Computed values

We ran r²SCAN on P in Si(001) at +2% strain under As at Δμ = −0.33 eV and found that its surface energy is 0.829 J/m², its clearing potential is -0.917 eV, its mean surface stress is 1.98 N/m and its distance to a phase boundary is 0.56 eV.